Calculated properties

Sc2InN3 (P-3m1)
functional: PET-OMAD-S (machine-learned potential)
formation enthalpy: -1.32 eV per atom

titanium aluminide (TiAl) (P-6m2)
functional: PBE
formation enthalpy: -0.26 eV per atom
measured: TiAl (γ, P4/mmm): formation enthalpy = -75.32 kJ/mol (300 K)

GeSiO4 (I41md)
functional: TPSS
remark: doubtful: it includes the strain energy of another functional's geometry
formation enthalpy: -2.18 eV per atom

Fe2CuAl (Pmmm)
functional: PBEsol
formation enthalpy: -0.08 eV per atom

SnHfS2Se2, 2D sheet
functional: LDA
remark: doubtful: it includes the strain energy of another functional's geometry
formation enthalpy: -0.86 eV per atom

ZrSiC2 (P63mc)
functional: PBE
remark: doubtful: it includes the strain energy of another functional's geometry
formation enthalpy: -0.03 eV per atom

Cd3S2Te (P-3m1)
functional: PBEsol
remark: doubtful: it includes the strain energy of another functional's geometry
formation enthalpy: -0.40 eV per atom

Sr3ScCoO6 (R-3c)
functional: PBE+U
formation enthalpy: -2.97 eV per atom

BaCO3 (C2/m)
functional: PBE+D4
remark: doubtful: it includes the strain energy of another functional's geometry
formation enthalpy: -2.28 eV per atom
measured: BaCO3 (witherite, Pnma): formation enthalpy = -2.527 eV/atom (298 K)

K2CaZrO4 (F-43m)
functional: PBE
formation enthalpy: -2.28 eV per atom

AgCoPdSn (Pm)
functional: r2SCAN+rVV10
remark: doubtful: it includes the strain energy of another functional's geometry
formation enthalpy: -0.03 eV per atom

AgCuSnBi (P3m1)
functional: PBE
formation enthalpy: 0.05 eV per atom

α-stannous pyrophosphate
functional: PBE
formation enthalpy: -1.83 eV per atom

ordered Hf0.5Ti0.5N (P-6m2)
functional: LDA
remark: doubtful: it includes the strain energy of another functional's geometry
formation enthalpy: -2.09 eV per atom

Cr3Ga3Al6Si (P63/mmc)
functional: PBE
formation enthalpy: -0.15 eV per atom

NbAsBr (P3m1)
functional: PBE+D3(BJ)
formation enthalpy: -0.45 eV per atom

ordered Hf0.25Ti0.75C (C2/m)
functional: revPBE
remark: doubtful: it includes the strain energy of another functional's geometry
formation enthalpy: -0.86 eV per atom

Na2TaNbO6 (R3)
functional: PBE
formation enthalpy: -2.60 eV per atom

Fe3Co2Ni7 (P-4m2)
functional: PW91
remark: doubtful: it includes the strain energy of another functional's geometry
formation enthalpy: -0.07 eV per atom

Ru3Al (Immm)
functional: PET-OMat-S (machine-learned potential)
formation enthalpy: -0.14 eV per atom

ordered Hf0.375Ti0.625Si (Pmm2)
functional: r2SCAN
formation enthalpy: -0.49 eV per atom

VAg3 (Pm-3m)
functional: LDA
formation enthalpy: 0.40 eV per atom

HfCrC2 (P4/mmm)
functional: PBE
remark: not the ground state; doubtful: the cell isn't fully relaxed
formation enthalpy: -0.18 eV per atom

PbSi3C3Sn (R3m)
functional: r2SCAN
remark: doubtful: it includes the strain energy of another functional's geometry
formation enthalpy: -0.05 eV per atom